Simulation summary

1. clean (11-20) surface of the 4H polytype of SiC, C atom (in C5H7O2; bonded to 3 H and C; one of 2 alike) of reacted acetylacetone (enol) (split into C5H7O2 (on C and Si) and H (on C)), coverage 0.93 per nm²: r²SCAN+rVV10 (remark: other products may be lower) d_C-H 1.09 Å, d(C–C) 1.51 Å, z coordinate relative to the highest non-hydrogen atom of the slab without adsorbate 3.2 Å
2. CuInP2S6-type monolayer of CuBiP2Se6 at the transition state of uniform reversal with its dipole opposite to the polar form's, the polar form is taken with its dipole pointing up, in an applied vertical field D/ε0, positive upward, atoms held fixed: DFT-LDA (remark: not checked against measurements) energy relative to its polar form at 2 V/nm 56.39 meV per 10-atom cell